Calculations on the second transition state in the aqueous cleavage of the Sn-O bond of Sn(OH)-OSnOH (a cluster model of SnO) by H2O2 (keeping its O-O bond) (3 further explicit waters, etchant at 1 mol/L, a path on which the metal first binds the new group; at this point: Sn-O forms and H transfer) with ωB97M-V/SMD//B3LYP-D4 yield a Wiberg index of the scissile Sn–O bond to the leaving group of 0.43, a q_IAO(central Sn) of 1.08 e, a leaving O atom charge (IAO) of -0.86 e and a WBI of the forming Sn–O bond of 0.16.

With ωB97M-V/SMD//B3LYP-D4, we obtain for the TS of H3O⁺-assisted aqueous acid hydrolysis of the Sn–O bond in the Sn(OH)3–OSn(OH)3 cluster model of SnO2 (6 further explicit waters, etchant at 1 mol/L, hydrolysis; at this point: Sn-O breaks and 2 H transfers) a Wiberg index of the scissile Sn–O bond to the leaving group of 0.20, a q_IAO(central Sn) of 1.96 e and a leaving O atom charge (IAO) of -0.75 e.